Calculated properties

According to B3LYP-D4/C-PCM, the fourth transition state in the aqueous cleavage of the Si-N bond of Si(OH)3-NHSiF3 (a cluster model of silicon nitride) by HF2⁻ (3 further explicit waters, etchant at 1 mol/L, associative path; at this point: Si-N breaks) has an internuclear distance of the scissile Si–N bond to the leaving group of 2.289 Å and an imaginary-mode frequency νi (magnitude) of 98 cm⁻¹.

According to ωB97X-D3(BJ), the reactant-complex minimum on the gas-phase potential energy surface for C6H5NH2 + Si(OCH3)(OSiH3)3 → CH3OH + Si(OSiH3)3(NHC6H5) (singlet; second reactant: a molecular model of a methoxy group; surface modeled: silica) has a r(Si–N) for the bond made in the reaction of 3.33 Å and a Mayer bond index of the Si-N bond that the reaction creates of 0.03.

At the B3LYP-D4/C-PCM level, the fourth intermediate in the aqueous cleavage of the Si-N bond of Si(NH2)3-NH2 (a cluster model of silicon nitride) by water (helped by HF) (3 further explicit waters, etchant at 1 mol/L, associative path; at this point: adduct) shows an internuclear distance of the scissile Si–N bond to the leaving group of 1.776 Å, a d(Si–O) of the new bond of 1.748 Å and an angle between the newly formed bond and the leaving-group bond of 95 °.

At the B3LYP-D4/C-PCM level, the second Si–N cleavage intermediate of Si(NH2)2F-NHSiH3 (SiN_x cluster model) in water with OH⁻ as the attacking species (2 further explicit waters, etchant at 1 mol/L, associative path; at this point: adduct) shows an internuclear distance of the scissile Si–N bond to the leaving group of 2.179 Å, a d(Si–O) of the new bond of 1.651 Å and an angle between the newly formed bond and the leaving-group bond of 87 °.

According to ωB97X-D3(BJ), the gas-phase reaction Si(CH3)3(N(CH3)2) + Si(NH2)(OSiH3)3 → Si(CH3)3(NH2) + Si(OSiH3)3(N(CH3)2) (second reactant: a molecular model of an amino group on oxide; surface modeled: silicon oxynitride) has a d(Si-N) for the reacting bond of reactant 1 of 1.74 Å, a Mayer bond order in reactant 1 of the Si–N bond involved in the reaction of 1.07, a q(Si) (Hirshfeld, reactant 1) of 0.41 e, a second reactant's reacting Si–N bond length of 1.70 Å, a Mayer's bond order for the reacting silicon-nitrogen bond in the second-listed reactant of 1.31 and a partial atomic charge (Hirshfeld) on the reacting silicon of the second reactant of 0.58 e.

According to B3LYP-D4/C-PCM, the first intermediate in the aqueous cleavage of the Si-N bond of SiF3-NHSiH3 (a cluster model of silicon nitride) by F⁻ (3 further explicit waters, etchant at 1 mol/L, associative path; at this point: adduct) has an internuclear distance of the scissile Si–N bond to the leaving group of 1.725 Å.

At the B3LYP-D4/C-PCM level, the second transition state in the aqueous cleavage of the Si-N bond of Si(NH2)F2-NH2 (a cluster model of silicon nitride) by HF2⁻ (3 further explicit waters, etchant at 1 mol/L, associative path; at this point: 2 H transfers) shows an internuclear distance of the scissile Si–N bond to the leaving group of 1.785 Å and an imaginary-mode frequency νi (magnitude) of 876 cm⁻¹.

According to B3LYP-D4/C-PCM, the fourth intermediate in the aqueous cleavage of the Si-N bond of Si(NH2)2(OH)-NHSiH3 (a cluster model of silicon nitride) by H2F3⁻ (3 further explicit waters, etchant at 1 mol/L, associative path; at this point: adduct) has an internuclear distance of the scissile Si–N bond to the leaving group of 1.960 Å.

At the B3LYP-D4/C-PCM level, the second intermediate in the aqueous cleavage of the Si-N bond of Si(OH)3-NHSiH3 (a cluster model of silicon nitride) by H2O2 (keeping its O-O bond) (3 further explicit waters, etchant at 1 mol/L, associative path; at this point: adduct) shows an internuclear distance of the scissile Si–N bond to the leaving group of 1.986 Å.

At the B3LYP-D4/C-PCM level, the third transition state in the aqueous cleavage of the Si-N bond of Si(OH)3-NHSiH3 (a cluster model of silicon nitride) by acid hydrolysis with H3O⁺ (3 further explicit waters, etchant at 1 mol/L, associative path; at this point: Si-N breaks) shows an internuclear distance of the scissile Si–N bond to the leaving group of 2.397 Å and an imaginary-mode frequency νi (magnitude) of 185 cm⁻¹.

At the B3LYP-D4/C-PCM level, the second Si–N cleavage intermediate of Si(NHSiH3)2F-NHSiH3 (SiN_x cluster model) in water with H2F3⁻ as the attacking species (3 further explicit waters, etchant at 1 mol/L, associative path; at this point: adduct) shows an internuclear distance of the scissile Si–N bond to the leaving group of 1.735 Å.

At the B3LYP-D4/C-PCM level, the first transition state in the aqueous cleavage of the Si-N bond of Si(NH2)-NH at a corner of the cage Si4(NH)6, whose other corners bear H (a cluster model of silicon nitride) by acid hydrolysis with H3O⁺ (3 further explicit waters, etchant at 1 mol/L, associative path; at this point: Si-O forms) shows an internuclear distance of the scissile Si–N bond to the leaving group of 1.919 Å, an imaginary-mode frequency νi (magnitude) of 86 cm⁻¹, a d(Si–O) of the forming bond of 2.550 Å and an angle of the bond being formed to the leaving-group bond of 177 °.

At the B3LYP-D4/C-PCM level, the second transition state in the aqueous cleavage of the Si-N bond of Si(OH)-NH at a corner of the cage Si4(NH)6, whose other corners bear H (a cluster model of silicon nitride) by OH⁻ (3 further explicit waters, etchant at 1 mol/L, associative path; at this point: Si-N breaks and 2 H transfers) shows an internuclear distance of the scissile Si–N bond to the leaving group of 2.013 Å and an imaginary-mode frequency νi (magnitude) of 1069 cm⁻¹.

At the B3LYP-D4/C-PCM level, the second transition state of Si-N bond breaking during aqueous etching of SiBN with H3PO4 (modeled by the Si(NH2)3-NHBH2 cluster) (3 further explicit waters, etchant at 1 mol/L, associative path; at this point: H transfer) shows an internuclear distance of the scissile Si–N bond to the leaving group of 1.924 Å and an imaginary-mode frequency νi (magnitude) of 874 cm⁻¹.

At the B3LYP-D4/C-PCM level, TS3 (Si–N bond cleavage, Si nitride model cluster Si(OH)2F-NHSiH3, aqueous HF2⁻ etchant) (3 further explicit waters, etchant at 1 mol/L, associative path; at this point: Si-N breaks) shows an internuclear distance of the scissile Si–N bond to the leaving group of 2.398 Å and an imaginary-mode frequency νi (magnitude) of 122 cm⁻¹.

According to B3LYP-D4/C-PCM, the third intermediate in the aqueous cleavage of the Si-N bond of Si(NHSiH3)F2-NHSiH3 (a cluster model of silicon nitride) by water (3 further explicit waters, in pure water, associative path; at this point: adduct) has an internuclear distance of the scissile Si–N bond to the leaving group of 2.017 Å, a d(Si–O) of the new bond of 1.658 Å and an angle between the newly formed bond and the leaving-group bond of 85 °.

At the B3LYP-D4/C-PCM level, the second intermediate in the aqueous cleavage of the Si-N bond of SiF3-NHSiH3 (a cluster model of silicon nitride) by water (helped by H2SO4) (3 further explicit waters, etchant at 1 mol/L, its parts already together, associative path; at this point: adduct) shows an internuclear distance of the scissile Si–N bond to the leaving group of 1.822 Å, a d(Si–O) of the new bond of 1.804 Å and an angle between the newly formed bond and the leaving-group bond of 92 °.

According to B3LYP-D4/C-PCM, the second intermediate in the aqueous cleavage of the Si-N bond of Si(NH2)2F-NHSiH3 (a cluster model of silicon nitride) by H3PO4 (4 further explicit waters, etchant at 1 mol/L, associative path; at this point: adduct) has an internuclear distance of the scissile Si–N bond to the leaving group of 1.710 Å, a d(Si–O) of the new bond of 1.658 Å and an angle between the newly formed bond and the leaving-group bond of 123 °.

At the B3LYP-D4/C-PCM level, the fifth intermediate in the aqueous cleavage of the Si-N bond of Si(NH2)2F-NHSiH3 (a cluster model of silicon nitride) by H2O2 (keeping its O-O bond) (3 further explicit waters, etchant at 1 mol/L, associative path; at this point: adduct) shows an internuclear distance of the scissile Si–N bond to the leaving group of 1.785 Å.

At the B3LYP-D4/C-PCM level, the fourth transition state in the aqueous cleavage of the Si-N bond of Si(NH2)3-NH2 (a cluster model of silicon nitride) by H3PO4 with H3O⁺ (3 further explicit waters, etchant at 1 mol/L, its parts already together, associative path; at this point: 2 H transfers) shows an internuclear distance of the scissile Si–N bond to the leaving group of 1.839 Å and an imaginary-mode frequency νi (magnitude) of 934 cm⁻¹.

At the B3LYP-D4/C-PCM level, the first intermediate in the aqueous cleavage of the Si-N bond of Si(NHSiH3)(NH2)2-NH2 (a cluster model of silicon nitride) by water (helped by H3PO4) (3 further explicit waters, etchant at 1 mol/L, associative path; at this point: adduct) shows an internuclear distance of the scissile Si–N bond to the leaving group of 1.757 Å, a d(Si–O) of the new bond of 1.898 Å and an angle between the newly formed bond and the leaving-group bond of 89 °.

At the ωB97X-D3(BJ) level, the protolytic elimination of HCl from SiH2Cl2 + HN(CH3)2 to form SiH2ClN(CH3)2 in the gas phase shows a length of the new silicon–nitrogen bond in the first reaction product of 1.70 Å, a Mayer bond index for the Si-N bond formed in the first product of 1.21, a Hirshfeld atomic charge of silicon in product 1 of 0.36 e, a d(H–Cl) of the new bond in the second product of 1.28 Å and a Mayer's bond order for the new hydrogen-chlorine bond in the second-listed product of 0.99.

According to B3LYP-D4/C-PCM, the fifth intermediate in the aqueous cleavage of the Si-N bond of Si(NH2)2(OH)-N(SiH3)2 (a cluster model of silicon nitride) by water (helped by H3PO4) (3 further explicit waters, etchant at 1 mol/L, associative path; at this point: adduct) has an internuclear distance of the scissile Si–N bond to the leaving group of 1.751 Å.

According to B3LYP-D4/C-PCM, the intermediate in the aqueous cleavage of the Si-N bond of Si(NH2)3-N(SiH3)2 (a cluster model of silicon nitride) by OH⁻ with N(CH3)4⁺ (3 further explicit waters, etchant at 1 mol/L, its parts already together, associative path; at this point: adduct) has an internuclear distance of the scissile Si–N bond to the leaving group of 1.798 Å, a d(Si–O) of the new bond of 1.826 Å and an angle between the newly formed bond and the leaving-group bond of 86 °.